1. clean Cu(111), reaction HfCl4 → HfCl3* + Cl* at a full inhibitor layer of acetylacetone (enol) (bound by Hacac → C5H7O2* + ½ H2; 2.7 per nm²), 1.48 nm² cell, gas at 10 Pa: transition-state theory on optB88-vdW//r2SCAN+rVV10 (remark: not checked against measurements; the inhibitors move aside, over an unknown barrier; with estimated vibrations) log10 of the net rate per site in s⁻¹ at 150 °C, for this reaction in the absence of competing ones 4.2, log10 of the net rate per site in s⁻¹ at 250 °C, for this reaction in the absence of competing ones 4.1, log10 of the net rate per site in s⁻¹ at 350 °C, for this reaction in the absence of competing ones 4.0
2. bare Ru(0001), reaction MoO2Br2 → MoOBr2* + O*, 1.01 nm² cell, gas at 10 Pa: transition-state theory on rev-vdW-DF2//r2SCAN+rVV10 (remark: this method missed its lab check on sticking probabilities; a higher saddle may lie on the way; a lower path may exist; a structure isn't fully relaxed; other bonds change too; the adsorbed molecule has a nearly broken bond; the product can fall back, so it assumes a further step that takes 1 s; with estimated vibrations) log10 of the net rate per site in s⁻¹ at 150 °C, for this reaction in the absence of competing ones -4.2, log10 of the net rate per site in s⁻¹ at 250 °C, for this reaction in the absence of competing ones -2.3, log10 of the net rate per site in s⁻¹ at 350 °C, for this reaction in the absence of competing ones -1.9, log10 of the net rate per site in s⁻¹ at 450 °C, for this reaction in the absence of competing ones -1.6
3. amorphous Al2O3 with 7.2 OH per nm², reaction O-H* + MoOCl4 → O-MoOCl3* + HCl at a full inhibitor layer of bis(dimethylamino)dimethylsilane (bound by SiMe2(NMe2)2 + H* → SiC4H12N* + C2H7N; 1.8 per nm²), less one molecule per cell,, 1.11 nm² cell, gas at 10 Pa: transition-state theory on optB88-vdW//r2SCAN+rVV10 (remark: not checked against measurements; one patch of a glass that a learned potential made; other bonds change too; the slab has a lower form; with estimated vibrations) log10 of the net rate per site in s⁻¹ at 250 °C, for this reaction in the absence of competing ones 4.2, log10 of the net rate per site in s⁻¹ at 400 °C, for this reaction in the absence of competing ones 4.1, log10 of the net rate per site in s⁻¹ at 550 °C, for this reaction in the absence of competing ones 4.0
4. hydroxylated m-ZrO₂(1̄11) with 4.5 bridging OH/nm², reaction O-H* + Ru(tmm)(CO)3 → O-Ru(CO)3(tmm·H)* (Ru(tmm)(CO)3 = tricarbonyl(trimethylenemethane)ruthenium) at a full inhibitor layer of 3-hexyne (bound by hexyne + H* → C6H11*; 3.0 per nm²), less one molecule per cell,, 1.33 nm² cell, gas at 10 Pa: transition-state theory on rev-vdW-DF2//r2SCAN+rVV10 (remark: not checked against measurements; the product can fall back, so it assumes a further step that takes 1 s; the reference layer relaxed to a lower form; with estimated vibrations) log10 of the net rate per site in s⁻¹ at 150 °C, for this reaction in the absence of competing ones -13.7, log10 of the net rate per site in s⁻¹ at 250 °C, for this reaction in the absence of competing ones -13.5, log10 of the net rate per site in s⁻¹ at 350 °C, for this reaction in the absence of competing ones -13.5
5. NH₂/NH-terminated amorphous Si₃N₄ (4.3 NH₂/nm², 4.3 NH/nm²), reaction [C2F3O2]* + HfCl4 → Cl* + [C2F3O2]HfCl3 at a full inhibitor layer of CF3COOH (bound by CF3COOH + NH2* → C2O2F3* + NH3; 3.4 per nm²), less one molecule per cell,, 1.16 nm² cell, gas at 10 Pa: transition-state theory on r2SCAN+rVV10 (remark: not checked against measurements; its edge-sharing tetrahedra may be unusually reactive; one patch of a glass that a learned potential made; the slab has a lower form; with estimated vibrations) log10 of the net rate per site in s⁻¹ at 150 °C, for this reaction in the absence of competing ones -12.7, log10 of the net rate per site in s⁻¹ at 250 °C, for this reaction in the absence of competing ones -10.5, log10 of the net rate per site in s⁻¹ at 350 °C, for this reaction in the absence of competing ones -9.0
6. amorphous SiO2 with 4.1 OH per nm², carrying the product of O-H* + Mo(PhEt)2 → O-Mo(PhEt)(PhEt·H)*, reaction Mo(PhEt)(PhEt·H)* + H2 → MoH(PhEt)* + PhEt·H2, 1.45 nm² cell, gas at 10 Pa: transition-state theory on HSE06-D3(BJ)//r2SCAN+rVV10 (remark: not checked against measurements; a lower path may exist; one patch of a glass that a learned potential made; the precursor's own reaction is doubtful; the slab has a lower form; with estimated vibrations) log10 of the net rate per site in s⁻¹ at 150 °C, for this reaction in the absence of competing ones -10.4, log10 of the net rate per site in s⁻¹ at 250 °C, for this reaction in the absence of competing ones -6.9, log10 of the net rate per site in s⁻¹ at 350 °C, for this reaction in the absence of competing ones -4.6, log10 of the net rate per site in s⁻¹ at 450 °C, for this reaction in the absence of competing ones -3.0
7. a-TiO₂ slab with 4.1 surface OH per nm², reaction O-H* + Hf(NMe2)4 → O-Hf(NMe2)3* + HNMe2 (Hf(NMe2)4 = tetrakis(dimethylamido)hafnium) at a full inhibitor layer of trimethoxy(propyl)silane (bound by Si(nPr)(OMe)3 + H* → SiC5H13O2* + CH4O; 2.0 per nm²), 1.46 nm² cell, gas at 10 Pa: transition-state theory on r2SCAN+rVV10 (remark: not checked against measurements; from a constrained structure, not a true saddle; one patch of a glass that a learned potential made; other bonds change too; the top may be a constrained point on the way into the layer; with estimated vibrations) log10 of the net rate per site in s⁻¹ at 150 °C, for this reaction in the absence of competing ones -4.9, log10 of the net rate per site in s⁻¹ at 250 °C, for this reaction in the absence of competing ones -5.1, log10 of the net rate per site in s⁻¹ at 350 °C, for this reaction in the absence of competing ones -5.2
8. a-Ta₂O₅ slab with 4.7 surface OH per nm², reaction Mo(PhEt)2 → Mo(PhEt)* + PhEt (Mo(PhEt)2 = bis(ethylbenzene)molybdenum), 1.27 nm² cell, gas at 10 Pa: transition-state theory on rev-vdW-DF2//r2SCAN+rVV10 (remark: this method missed its lab check on sticking probabilities; a lower path may exist; crowded by its periodic images; from a constrained structure, not a true saddle; one patch of a glass that a learned potential made; the slab has a lower form; with estimated vibrations) log10 of the net rate per site in s⁻¹ at 150 °C, for this reaction in the absence of competing ones -17.6, log10 of the net rate per site in s⁻¹ at 250 °C, for this reaction in the absence of competing ones -14.6, log10 of the net rate per site in s⁻¹ at 350 °C, for this reaction in the absence of competing ones -12.6, log10 of the net rate per site in s⁻¹ at 450 °C, for this reaction in the absence of competing ones -11.1
9. amorphous HfO2 with 6.7 OH per nm², reaction O-H* + Hf(OtBu)4 → O-Hf(OtBu)3* + tBuOH (Hf(OtBu)4 = tetrakis(tert-butoxo)hafnium) at a full inhibitor layer of butanethiol (bound by BuSH + OH* → C4H9S* + H2O; 3.3 per nm²), 1.19 nm² cell, gas at 10 Pa: transition-state theory on rev-vdW-DF2//r2SCAN+rVV10 (remark: not checked against measurements; a surface atom is drawn up, over an unknown barrier; an unconfirmed saddle; crowded by its periodic images; one patch of a glass that a learned potential made; with estimated vibrations) log10 of the net rate per site in s⁻¹ at 150 °C, for this reaction in the absence of competing ones -17.5, log10 of the net rate per site in s⁻¹ at 250 °C, for this reaction in the absence of competing ones -15.6, log10 of the net rate per site in s⁻¹ at 350 °C, for this reaction in the absence of competing ones -14.3
10. clean W(110), reaction MoO2(acac)2 → C10H13MoO6* + H* (by C-H scission; MoO2(acac)2 = bis(acetylacetonato)dioxomolybdenum) at a full inhibitor layer of aniline (bound by aniline → C6H6N* + ½ H2; 2.0 per nm²), less one molecule per cell,, 1.48 nm² cell, gas at 10 Pa: transition-state theory on optB88-vdW//r2SCAN+rVV10 (remark: not checked against measurements; with estimated vibrations) log10 of the net rate per site in s⁻¹ at 150 °C, for this reaction in the absence of competing ones 4.2, log10 of the net rate per site in s⁻¹ at 250 °C, for this reaction in the absence of competing ones 4.1, log10 of the net rate per site in s⁻¹ at 350 °C, for this reaction in the absence of competing ones 4.1
11. pristine (100) surface of TiN, reaction RuO4 → RuO3* + O* at a full inhibitor layer of bis(dimethylamino)dimethylsilane (bound by SiMe2(NMe2)2 → SiC4H12N* + C2H6N*; 1.1 per nm²), less one molecule per cell,, 1.78 nm² cell, gas at 10 Pa: transition-state theory on optB88-vdW//r2SCAN+rVV10 (remark: not checked against measurements; from a constrained structure, not a true saddle; its electronic state is in doubt; other bonds change too; with estimated vibrations) log10 of the net rate per site in s⁻¹ at 150 °C, for this reaction in the absence of competing ones 4.3, log10 of the net rate per site in s⁻¹ at 250 °C, for this reaction in the absence of competing ones 4.3, log10 of the net rate per site in s⁻¹ at 350 °C, for this reaction in the absence of competing ones 4.2
12. clean Mo(110), reaction Si(nBu)(OH)3 → Si(nBu)(OH)2* + OH* (Si(nBu)(OH)3 = butyltrihydroxysilane), 1.12 nm² cell, gas at 10 Pa: transition-state theory on optB88-vdW//r2SCAN+rVV10 (remark: r2SCAN+rVV10 missed its lab check on sticking probabilities; the product can fall back, so it assumes a further step that takes 1 s) log10 of the net rate per site in s⁻¹ at 150 °C, for this reaction in the absence of competing ones 4.3, log10 of the net rate per site in s⁻¹ at 250 °C, for this reaction in the absence of competing ones 4.3, log10 of the net rate per site in s⁻¹ at 350 °C, for this reaction in the absence of competing ones 2.8, log10 of the net rate per site in s⁻¹ at 450 °C, for this reaction in the absence of competing ones 0.3
13. clean C54-TiSi₂(001) surface, reaction MoCl5 → MoCl4* + Cl* at a full inhibitor layer of (dimethylamino)trimethylsilane (bound by SiMe3(NMe2) → SiC3H9* + C2H6N*; 1.3 per nm²), 1.57 nm² cell, gas at 10 Pa: transition-state theory on rev-vdW-DF2//r2SCAN+rVV10 (remark: not checked against measurements; from a constrained structure, not a true saddle; other bonds change too; the product can fall back, so it assumes a further step that takes 1 s; the slab has a lower form; with estimated vibrations) log10 of the net rate per site in s⁻¹ at 250 °C, for this reaction in the absence of competing ones -4.3, log10 of the net rate per site in s⁻¹ at 400 °C, for this reaction in the absence of competing ones -2.9, log10 of the net rate per site in s⁻¹ at 550 °C, for this reaction in the absence of competing ones -2.0